formula; system; theory; remark; result
Σ3 (55-1)/(117)[1-10] asymmetric tilt grain boundary in rock-salt TiN; -; LAK + Landauer transport; "the same calculation in r2SCAN missed its lab check on pure metals' clean boundaries; a lower structure may exist"; "RA product 1.63 fΩ m²; 1 − T̄ for electrons incident from the (55-1) grain (T̄ = mean transmission probability) 68.0 %; 1 − T̄ for electrons incident from the (117) grain (T̄ = mean transmission probability) 65.0 %; Landauer conductance per unit area 0.4072 ×10¹⁵ S/m²"
interface between N-terminated rocksalt TiN(111) and fcc Cu(111); stack order bottom → top, 9:13 coincidence-lattice match, strained by at most 0.8%, twist angle 14° between consecutive crystals' close-packed rows; LAK + Landauer transport; "the same calculation in r2SCAN missed its lab check on sharp joins of pure metals; an idealized interface"; "RA product 1.83 fΩ m²; mean probability of reflection for electrons arriving from the underlying TiN 71.6 %; mean electron reflection probability for incidence from the upper Cu 66.3 %; Landauer conductance per unit area 0.3757 ×10¹⁵ S/m²"
Σ41 (540)[001] symmetric tilt grain boundary in bcc W; -; PBEsol + Landauer transport; the same calculation in r2SCAN missed its lab check; "RA product 0.783 fΩ m²; mean reflection coefficient for electrons 41.2 %; Landauer conductance per unit area 0.5268 ×10¹⁵ S/m²"
the Σ17 (334)[1-10] symmetric tilt grain boundary in fcc Cu; -; LAK + Landauer transport; "the same calculation in r2SCAN missed its lab check; a lower structure may exist; may depend on the cell's size"; "RA product 0.114 fΩ m²; mean reflection coefficient for electrons 11.3 %; Landauer conductance per unit area 0.9883 ×10¹⁵ S/m²"
Σ83 (735)[11-2] symmetric tilt grain boundary in fcc Rh; -; LAK + Landauer transport; the same calculation in r2SCAN missed its lab check; "RA product 0.462 fΩ m²; mean reflection coefficient for electrons 51.5 %; Landauer conductance per unit area 1.116 ×10¹⁵ S/m²"
fcc Ir(111) / Mo-terminated A15 Mo3Si(001) junction; stack order bottom → top, 15:4 coincidence-lattice match, strained by at most 1.1%, twist angle 14° between consecutive crystals' close-packed rows; LAK + Landauer transport; "the same calculation in r2SCAN missed its lab check on sharp joins of pure metals; an idealized interface; may not be converged"; "RA product 1.49 fΩ m²; ⟨R⟩ for electrons impinging from the bottom Ir lead 77.4 %; mean interface reflection probability for electrons from the upper Mo3Si 48.4 %; Landauer conductance per unit area 0.4222 ×10¹⁵ S/m²"
~15 Å melt-quenched TiN barrier between hcp Ru(0001) contacts; small samples, N = 3, lowest-energy one taken, film stack named from the bottom layer upward, close-packed directions parallel; r2SCAN + Landauer transport; "this method missed its lab check on sharp joins of pure metals; a learned potential made the glass"; "RA product 7.14 fΩ m²; mean reflection coefficient for electrons 92.4 %; Landauer conductance per unit area 0.1293 ×10¹⁵ S/m²"
interface between two L1_2-Al3Sc(111) slabs with 8.1 interfacial S atoms per nm²; layers listed bottom to top, parallel close-packed rows, the two electrodes aligned; PBEsol + Landauer transport; "the same calculation in r2SCAN missed its lab check on sharp joins of pure metals; an idealized interface"; "RA product 2.13 fΩ m²; mean reflection coefficient for electrons 53.6 %; Landauer conductance per unit area 0.2512 ×10¹⁵ S/m²"
[1-100] symmetric tilt grain boundary with boundary plane (22-41) in hcp Ru; -; PBEsol + Landauer transport; the same calculation in r2SCAN missed its lab check; "RA product 0.449 fΩ m²; mean reflection coefficient for electrons 40.3 %; Landauer conductance per unit area 0.8968 ×10¹⁵ S/m²"
asymmetric 61.9° grain boundary (1 -5 5)/(-7 -1 1) (Σ17) in L12 Al3Li; -; LAK + Landauer transport; the same calculation in r2SCAN missed its lab check on pure metals' clean boundaries; "RA product 0.919 fΩ m²; mean reflection coefficient for electrons 45.5 %; Landauer conductance per unit area 0.4953 ×10¹⁵ S/m²"
all-bcc W(110)/Mo(110)/W(110) junction with 7 atomic layers of Mo; listed bottom to top, strain ≤ 0.4%, close-packed rows parallel; LAK + Landauer transport; "the same calculation in r2SCAN missed its lab check on sharp joins of pure metals; an idealized interface; may not be converged"; "RA product 0.184 fΩ m²; mean reflection coefficient for electrons 11.4 %; Landauer conductance per unit area 0.6223 ×10¹⁵ S/m²"
Pd3Si-terminated Fe2P-type Pd2Si(0001) / 4 atomic planes of hcp Ru(0001) / Pd3Si-terminated Fe2P-type Pd2Si(0001) junction; bottom/middle/top, surface cell ratio 3:19:3, ε_max = 3.3%, in-plane rotation of close-packed rows between adjacent crystals 3° (lower interface), 3° (upper interface), leads co-oriented; PBEsol + Landauer transport; "the same calculation in r2SCAN missed its lab check on sharp joins of pure metals; an idealized interface; may not be converged; a lower structure may exist"; "RA product 3.80 fΩ m²; mean reflection coefficient for electrons 65.2 %; Landauer conductance per unit area 0.1716 ×10¹⁵ S/m²"